## monoclinic CaTi₂Nb₄N₁₀ (#11), Heᵢ center
r2SCAN results
remark: in a cell of 34 atoms
binding energy of a single interstitial He atom: -0.43 eV
lattice volume expansion due to a single helium interstitial: 1.5 Å3